crystal	symmetry	functional	volume-normalized absorption cross section of a small nanosphere in water (400–700 nm) [μm²/μm³]	volume-normalized absorption cross section of a small nanosphere in water (700–1350 nm) [μm²/μm³]
IrZn3	I4/mmm, No. 139	r2SCAN meta-GGA	20	5.5
Pt9Cu3B5	P-62m, No. 189	r2SCAN meta-GGA	17	3.9
Hf3Au	Pm-3n, No. 223	r2SCAN meta-GGA	16	3.6
Cs4RbCa3Br12	Im-3m, No. 229	r2SCAN+rVV10	0.04	0.43
Y4SnPSe2	P2/m, No. 10	r2SCAN+rVV10	15	9.5
ScPt6Sn	P4/mmm, No. 123	r2SCAN meta-GGA	9.7	2.7
ScNiAs	P63mc, No. 186	r2SCAN meta-GGA	11	2.5
GaHf2Te4	C2/m	r2SCAN+rVV10	14	3.7